First-principles data

Compound  Symmetry  Functional  Plasma frequency [eV]  Rms Fermi velocity [×10⁵ m/s]  Resistivity times mean free path [×10⁻¹⁶ Ω m²]  Lowest plasma frequency [eV]  Highest plasma frequency [eV]  Resistivity times mean free path along best axis [×10⁻¹⁶ Ω m²]
YbIr2Si2  I4/mmm  r²SCAN  3.96  3.92  15.6  3.57  4.64  11.6
BaPt2Zn3  C2/m, monoclinic  r²SCAN  3.57  5.30  22.0  2.15  4.60  13.7